DFT results

We ran r²SCAN on RbClO3 (space group No. 160) and found that its mean phonon frequency (Rb) is 73 cm-1, its mean phonon frequency (Cl) is 485 cm-1 and its mean phonon frequency (O) is 408 cm-1.
When Cs2LiScCl6 (space group No. 166) is calculated with r2SCAN+rVV10, the mean phonon frequency (Cs) is 57 cm-1, the mean phonon frequency (Li) is 235 cm-1, the mean phonon frequency (Sc) is 232 cm-1 and the mean phonon frequency (Cl) is 153 cm-1.
We ran r²SCAN on CaB2C6 (space group No. 42) and found that its mean phonon frequency (Ca) is 169 cm-1, its mean phonon frequency (B) is 855 cm-1 and its mean phonon frequency (C) is 833 cm-1.
We ran r2SCAN+U+rVV10 on NiAl2Cl8 (space group No. 15) and found that its mean phonon frequency (Ni) is 163 cm-1, its mean phonon frequency (Al) is 361 cm-1 and its mean phonon frequency (Cl) is 186 cm-1.
We ran r2SCAN+rVV10 on Tl2Te3 (space group No. 15) and found that its mean phonon frequency (Tl) is 37 cm-1 and its mean phonon frequency (Te) is 82 cm-1.
When chalcopyrite CdGeAs2 is calculated with r2SCAN+rVV10, the mean phonon frequency is 159 cm-1, the Debye temperature of the mean phonon frequency is 306 K, the widest phonon gap is 30 cm-1, the zero point energy is 29.6 meV/atom and the isochoric specific heat at 298 K is 0.281 J/(g K). As measured, CdGeAs2 (I-42d) has a Debye temperature of 253 K (single crystal).
We ran r²SCAN on Cu3PS4 (space group No. 31) and found that its mean phonon frequency (Cu) is 121 cm-1, its mean phonon frequency (P) is 365 cm-1 and its mean phonon frequency (S) is 279 cm-1.
When Na3Eu(CO3)3 (space group No. 40) is calculated with r²SCAN, the mean phonon frequency (Na) is 181 cm-1, the mean phonon frequency (Eu) is 135 cm-1, the mean phonon frequency (C) is 1001 cm-1 and the mean phonon frequency (O) is 491 cm-1.
When Ti(SeO3)2 (space group No. 14) is calculated with r²SCAN, the mean phonon frequency (Ti) is 299 cm-1, the mean phonon frequency (Se) is 253 cm-1 and the mean phonon frequency (O) is 424 cm-1.
When CuFeAlO4 (space group No. 91) is calculated with r2SCAN+U, the mean phonon frequency is 379 cm-1, the Debye temperature of the mean phonon frequency is 727 K, the widest phonon gap is 21 cm-1, the zero point energy is 70.5 meV/atom and the isochoric specific heat at 298 K is 0.619 J/(g K).
When ZrSnO3 (space group R-3) is calculated with r2SCAN+rVV10, the mean phonon frequency (Zr) is 221 cm-1, the mean phonon frequency (Sn) is 132 cm-1 and the mean phonon frequency (O) is 404 cm-1.
We ran r²SCAN on Ba4Ir6O19 (space group I23) and found that its mean phonon frequency is 346 cm-1, its Debye temperature of the mean phonon frequency is 663 K, its widest phonon gap is 41 cm-1, its zero point energy is 64.3 meV/atom and its isochoric specific heat at 298 K is 0.278 J/(g K).
We ran r2SCAN+U on MgFeV(P2O7)2 (space group P1) and found that its mean phonon frequency (Mg) is 298 cm-1, its mean phonon frequency (Fe) is 250 cm-1, its mean phonon frequency (V) is 301 cm-1, its mean phonon frequency (P) is 643 cm-1 and its mean phonon frequency (O) is 526 cm-1.
When CuSbO3F (space group P-1) is calculated with r²SCAN, the mean phonon frequency (Cu) is 210 cm-1, the mean phonon frequency (Sb) is 225 cm-1, the mean phonon frequency (O) is 464 cm-1 and the mean phonon frequency (F) is 296 cm-1.
We ran r²SCAN on Li4(O2)9 (space group P21/c) and found that its mean phonon frequency (Li) is 321 cm-1 and its mean phonon frequency (O) is 342 cm-1.
When Li2BeCl4 (space group No. 62) is calculated with r²SCAN, the mean phonon frequency (Li) is 230 cm-1, the mean phonon frequency (Be) is 496 cm-1 and the mean phonon frequency (Cl) is 171 cm-1.
When CaSb2Te4 (space group R-3m) is calculated with r2SCAN+rVV10, the mean phonon frequency (Ca) is 165 cm-1, the mean phonon frequency (Sb) is 91 cm-1 and the mean phonon frequency (Te) is 90 cm-1.
We ran r²SCAN on SrRu2O8 (space group R-3) and found that its mean phonon frequency (Sr) is 111 cm-1, its mean phonon frequency (Ru) is 254 cm-1 and its mean phonon frequency (O) is 385 cm-1.
When Zn2GaTaN4 (space group No. 31) is calculated with r²SCAN, the mean phonon frequency (Zn) is 178 cm-1, the mean phonon frequency (Ga) is 228 cm-1, the mean phonon frequency (Ta) is 183 cm-1 and the mean phonon frequency (N) is 559 cm-1.
We ran r2SCAN+rVV10 on Rb2AgTaS4 (space group Fddd) and found that its mean phonon frequency (Rb) is 67 cm-1, its mean phonon frequency (Ag) is 83 cm-1, its mean phonon frequency (Ta) is 152 cm-1 and its mean phonon frequency (S) is 235 cm-1.
We ran r2SCAN+rVV10 on Ag2In2TeS3 (space group No. 5) and found that its mean phonon frequency (Ag) is 69 cm-1, its mean phonon frequency (In) is 121 cm-1, its mean phonon frequency (Te) is 112 cm-1 and its mean phonon frequency (S) is 245 cm-1.
We ran r²SCAN on NaDyPd6O8 (space group No. 200) and found that its mean phonon frequency (Na) is 163 cm-1, its mean phonon frequency (Dy) is 115 cm-1, its mean phonon frequency (Pd) is 202 cm-1 and its mean phonon frequency (O) is 459 cm-1.
When BaTaO3 (space group Pm-3m) is calculated with r²SCAN, the mean phonon frequency is 306 cm-1, the Debye temperature of the mean phonon frequency is 587 K, the widest phonon gap is 78 cm-1, the zero point energy is 56.9 meV/atom and the isochoric specific heat at 298 K is 0.277 J/(g K).
When CaZn (space group No. 63) is calculated with r²SCAN, the mean phonon frequency (Ca) is 138 cm-1 and the mean phonon frequency (Zn) is 106 cm-1.